DFT results

Compound; Case; Theory; Remark; Result
Ta at the coincidence interface of Ru(0001) with Si-terminated 3C-SiC(111); one solute atom per 0.76 nm², matched at 4:3 surface cells, rotated by 30°, SiC strained by 1.4% and 1.4%; RPBE; "not checked against measurements; an idealized interface, with no sites tried inside the SiC"; segregation energy at the most stable site, relative to a substitutional site in bulk Ru (negative = favorable segregation) -0.83 eV
OH_ads on cobalt (0001); -; optB88-vdW//rev-vdW-DF2; the same calculation in rev-vdW-DF2 missed its lab check; energy of formation from H₂O(g) and H₂(g) -0.62 eV
TeO₂ + O⁻ channel of DEA to gaseous TeO₃; -; CCSD(T)//ωB97X-D3(BJ); not checked against measurements; 0 K thermochemical threshold energy 0.52 eV
acetic acid adsorbed on a free monolayer of h-BN; coverage 0.74 per nm², intact; r²SCAN+rVV10; not checked against measurements; adsorbate binding energy E_b (more negative = stronger binding) -0.32 eV
adsorbed TiH(NH₂) on N/Ti-terminated TiN(100); -; optB88-vdW//rev-vdW-DF2; the same calculation in rev-vdW-DF2 missed its lab check; E_form (ref. Ti(s), NH₃(g)) -0.89 eV
fluorinated m-HfO₂(1̄11), F areal density 18.3 × 10¹⁴ cm⁻²; reaction Hf* + 4 F* + PMe3(g) → Hf vacancy + HfF4(PMe3)(g) at a top Hf atom (originally bonded to already come out onto the surface, 6.3 Å from its site, and has 6 F), on a reconstructed surface, cell area 1.31 nm²; r²SCAN+rVV10; "not checked against measurements; the surface has many rebuilt forms, and lower ones may exist; the surface is metastable, as it has a lower form"; total reaction energy per atom removed 1.86 eV
adsorbed Ta(HCl)(NH₂)Cl₃ species on the N-terminated (101̄1) facet of ε-phase TaN; -; rev-vdW-DF2; -; "shortest interfacial Ta–N bond, adsorbate Ta to surface N 2.17 angstrom; shortest bond from adsorbate Ta to surface Ta 2.88 angstrom; shortest interfacial Cl–Ta bond, adsorbate Cl to surface Ta 2.46 angstrom; shortest interfacial N–Ta bond, adsorbate N to surface Ta 2.19 angstrom; longest Ta-Cl bond length in the adsorbate 2.94 angstrom; d_Cl–H of the adsorbed species 1.34 angstrom"
H-covered Si(001) 2×1 with one As atom bonded to the first atom as its dimer partner; reaction H* + H* → H2(g) (recombinative desorption) at neighbouring atoms of two dimers in one row (Si-H and Si-H), As site unoccupied by H, 2.36 nm² periodic cell; rev-vdW-DF2//r²SCAN+rVV10; r2SCAN+rVV10 missed its lab check on barriers; "activation barrier 2.09 eV; reverse barrier from the adsorbed products -0.08 eV; overall energy barrier including desorption (largest rise from any state to a later one) 2.25 eV"
a-InGaZnO₄ obtained at a quenching rate of 270 K ps⁻¹; "O atom (bonded to 3 In and 1 Ga; 2.92 Å from the defect) at an O vacancy holding one H (charge +1; as H on metal; the missing O was bonded to 2 In, 1 Ga and 1 Zn; nearest metals Ga at 1.8 Å, In at 2.2 Å, In at 2.3 Å, Zn at 2.4 Å and In at 3.6 Å)"; LAK on r²SCAN geometries; "such values missed their lab check; a learned potential made the glass"; ¹⁷O QCC (C_Q) 1.81 MHz
TS2 for aqueous Si–O hydrolysis of Si(OH)F₂-OSiH₃ (SiO₂ cluster model) by H2O; "3 further explicit waters, in pure water, associative path; at this point: H transfer"; B3LYP-D4/C-PCM; -; "Si-O bond distance (bond to the leaving group) 1.659 angstrom; magnitude of the imaginary wavenumber 411 cm⁻¹"
nitrogen incorporated in place of oxygen in an amorphous oxide of In, Ga and Zn in the atomic ratio 1:3:2; E_F at CBM, vs. ½N₂ and ½O₂, original O-site coordination: 1 Ga (1.82 Å) + 3 Zn (1.99, 2.00, 2.02 Å); HSE06; "a learned potential made the glass; not checked against measurements, and a related check on crystals missed; one site in one model"; "formation energy at charge +1 6.10 eV; formation energy at charge -1 3.61 eV"
reaction Mo(N(CH3)2)4(g) + 3 BH3(g) → Mo(s) + 3 BH2N(CH3)2(g) + HN(CH3)2(g) + H2(g); -; optB88-vdW//rev-vdW-DF2; this method missed its lab check, putting depositions too far uphill; "electronic energy of reaction -6.34 eV; Gibbs free energy of reaction at 200 °C and 1 bar partial pressure of each gas -6.65 eV; Gibbs free energy of reaction at 300 °C and 1 bar partial pressure of each gas -6.75 eV; Gibbs free energy of reaction at 400 °C and 1 bar partial pressure of each gas -6.85 eV"